DFT results

We ran r²SCAN on the (20-1) OsGe2 surface (C2/m, monoclinic) and found that its surface energy is 1.21 J/m². We ran r²SCAN on the (110) Pr3Ge2Si2 surface (Immm, orthorhombic) and found that its surface energy is 0.91 J/m².